Crystal, System, Functional, Remark, Result
gas-phase reaction ZnH(OiPr) → ZnH2 + Me2CO, -, PBE0-D3(BJ), not checked against measurements, ΔH_rxn at 298 K 96.1 kJ/mol; ΔS_rxn at 298 K and 1 bar 147 J/(mol K)
gas-phase reaction InCl2(NHiPr) → InHCl2 + HN=CMe2, -, CCSD(T)//PBE0-D3(BJ), not checked against measurements, ΔH_rxn at 298 K 85.8 kJ/mol
gas-phase protolysis Ir(C2H4)2Cp + N2H4 → Ir(NH2NH)(C2H4)2 + CpH, -, ωB97M-V//ωB97X-D3(BJ), this method missed its lab check on transition metals' reaction enthalpies, Δ_rH(298 K) 138.4 kJ/mol; reaction Gibbs energy Δ_rG at 100 °C and 1 bar 135.1 kJ/mol; reaction Gibbs energy Δ_rG at 200 °C and 1 bar 133.7 kJ/mol; reaction Gibbs energy Δ_rG at 300 °C and 1 bar 132.3 kJ/mol; reaction Gibbs energy Δ_rG at 400 °C and 1 bar 130.8 kJ/mol
the gas-phase reaction Ir(MeCp)(cod) → Ir(MeCp) + cod, "cod: 1,5-cyclooctadiene", CCSD(T)//PBE0-D3(BJ), not checked against measurements, Δ_rH(298 K) 509.3 kJ/mol
the gas-phase reaction RuCpEt(CO)2 + SiH4 → RuCpH(CO)2 + SiH3Et, -, PBE0-D3(BJ), not checked against measurements, ΔH_rxn at 298 K -65.2 kJ/mol; ΔS_rxn at 298 K and 1 bar 30 J/(mol K)
gas-phase reaction ZrCpCl3 → ZrCpCl2 + Cl, -, CCSD(T)//PBE0-D3(BJ), not checked against measurements, Δ_rH(298 K) 453.9 kJ/mol
the gas-phase reaction InH2(OEt) → InH + EtOH, -, CCSD(T)//PBE0-D3(BJ), not checked against measurements, ΔH_rxn at 298 K 31.6 kJ/mol
gas-phase reaction GeH3(NHtBu) → GeH3(NH2) + Me2C=CH2, -, CCSD(T)//PBE0-D3(BJ), not checked against measurements, ΔH_rxn at 298 K 63.2 kJ/mol
the gas-phase reaction SiH2(CH3)2 → SiH2CH3 + CH3, -, CCSD(T)//PBE0-D3(BJ), not checked against measurements, Δ_rH(298 K) 373.5 kJ/mol
the gas-phase reaction Mo(MeCp)(CO)2(NO) + NH3 → Mo(NH2)(CO)2(NO) + MeCpH, -, ωB97M-V//PBE0-D3(BJ), not checked against measurements, ΔH_rxn at 298 K 212.6 kJ/mol; reaction Gibbs free energy at 298 K and 1 bar 197 kJ/mol; reaction Gibbs free energy at 500 K and 1 bar 185 kJ/mol; reaction Gibbs free energy at 700 K and 1 bar 172 kJ/mol
the gas-phase reaction InMe2(StBu) → InMe2(SH) + Me2C=CH2, -, CCSD(T)//PBE0-D3(BJ), not checked against measurements, ΔH_rxn at 298 K 67.6 kJ/mol
gas-phase reaction Al(C2H5)3 → AlH(C2H5)2 + C2H4, -, RPBE//PBE0-D3(BJ), the same calculation in ωB97M-V missed its lab check, Δ_rH(298 K) 96.6 kJ/mol